Computed values

| Formula | Space group | System | Functional | Remark | Result |
|---|---|---|---|---|---|
| Sn3MgO4 | Amm2 | +1.5% shear strain between [010] and [100] | optB88-vdW | - | elastic strain energy 1.027 meV/atom; τ 1.217 GPa |
| TiTaV2Ge2 | P4mm | - | PET-OMAD-S (machine-learned potential) | without LO-TO splitting | highest-frequency Γ mode without LO–TO splitting 319 cm-1 |
| Ca$_{2}$AuCuP$_{2}$ | P$\bar{6}$m2 | biaxially strained by +1% in the (10$\bar{1}$0) plane | r²SCAN | - | density of states within about 0.2 eV of the Fermi energy 0.182 states/eV per atom; elastic strain energy 1.711 meV/atom; mean in-plane stress (negative in compression) 1.389 GPa |
| Sr$_{2}$IrZn | Cm | - | HISS | - | density of states within about 0.4 eV of the Fermi energy 0.497 states/eV per atom |